Calculated properties

- In8GaSn6 in R-3, rhombohedral, In-site Si (Si_In) (13-fold site), 1 in 16: r²SCAN (remark: doubtful: it includes the strain energy of another functional's geometry) substitution energy E_sub 1.00 eV